| crystal | symmetry | system | functional | remark | result | experiment |
|---|---|---|---|---|---|---|
| Cd2GeAs4 | Pnma | Ga_As (3-fold site), 1-in-16 replacement | HISS | - | calculated widest band gap in the vicinity of the Fermi level 0.845 eV; calculated energy gap between occupied and unoccupied states 0.845 eV | - |
| YSeF | P4/nmm | Va_Se×, 24-site supercell | HSE06 hybrid DFT | - | calculated widest band gap in the vicinity of the Fermi level 1.785 eV; calculated energy gap between occupied and unoccupied states 0.000 eV | - |
| LaAlTa2O8 | Cm | F substituting for O (site 4 of 8), 12.5% F | HSE06 hybrid DFT | - | calculated widest band gap in the vicinity of the Fermi level 4.508 eV; calculated energy gap between occupied and unoccupied states 0.000 eV | - |
| K2TlAsCl6 | R3 | neutral Tl-on-K antisite (site 1 of 2), 30-atom cell | HSE06 hybrid DFT | - | calculated widest band gap in the vicinity of the Fermi level 2.888 eV; calculated energy gap between occupied and unoccupied states 2.888 eV | - |
| ScSe2 | - | Va_Se× (3-fold site) in a sheet, 36-site supercell | DFT (PBEsol) | - | calculated widest band gap in the vicinity of the Fermi level 1.478 eV; calculated energy gap between occupied and unoccupied states 1.478 eV | - |
| NiBF5 | C2/c | Cl substituting for F (site 1 of 3), 1 in 20 | RS-DDH | not the ground state | calculated widest band gap in the vicinity of the Fermi level 7.363 eV; calculated energy gap between occupied and unoccupied states 7.363 eV; net spin magnetic moment per cell 8 Bohr magnetons; largest single-site spin moment (m_max) 1.818 Bohr magnetons | - |
| ZrS3 | P21/m | - | HSE06+D3(BJ) | - | calculated widest band gap in the vicinity of the Fermi level 1.964 eV; calculated energy gap between occupied and unoccupied states 1.964 eV | optical gap = 2.17 eV (monoclinic, single crystal, optical transmission) |
| NaLaSe2 | R-3m | - | HSE06 hybrid DFT | - | calculated widest band gap in the vicinity of the Fermi level 3.010 eV; calculated energy gap between occupied and unoccupied states 3.010 eV | - |
| Mn3B2O6 | Pnnm | - | HSE06 hybrid DFT | not the ground state | calculated widest band gap in the vicinity of the Fermi level 3.374 eV; calculated energy gap between occupied and unoccupied states 3.374 eV; largest single-site spin moment (m_max) 4.455 Bohr magnetons | - |
| Pb2CdS2Se | I4/mmm | - | HSE06 hybrid DFT | - | calculated widest band gap in the vicinity of the Fermi level 0.618 eV; calculated energy gap between occupied and unoccupied states 0.618 eV | - |
| K2AuBi | Cmcm | Zn_Au, 12.5% Zn doping | HSE06 hybrid DFT | - | calculated widest band gap in the vicinity of the Fermi level 1.064 eV; calculated energy gap between occupied and unoccupied states 0.000 eV | - |
| MgCN2 | R-3m | Pd_Mg, 1-in-16 replacement | MS0 | - | calculated widest band gap in the vicinity of the Fermi level 2.017 eV; calculated energy gap between occupied and unoccupied states 1.515 eV | - |